DFT results

## Si (Fd-3m), Ru on Si's site at the 90° Shockley partial, Burgers vector 1/6⟨112⟩, line along ⟨110⟩, glide plane (111), core structure: glide set, with the double-period reconstruction, one defect per 15.4 Å of line
HSE06 on r2SCAN geometries results
remark: the same calculation in r2SCAN missed its lab check
dislocation binding energy for a Fermi level 0.09 eV above the valence band maximum, positive if attractive: 0.38 eV
dislocation binding energy for a Fermi level 0.97 eV above the valence band maximum, positive if attractive: 0.82 eV

## InP (F-43m), Ga on P's site at the In core of the 30° Shockley partial, Burgers vector 1/6⟨112⟩, line along ⟨110⟩, glide plane (111), core structure: glide set, with its core atoms paired along the line, one defect per 16.7 Å of line
r2SCAN meta-GGA results
remark: this method missed its lab check in Si
binding energy to the dislocation, positive if they attract, Fermi level 65% of the way up the gap, charge 0 at the core and -1 in the bulk: 1.18 eV
defect–dislocation binding energy for q = 0, positive for attraction: 1.31 eV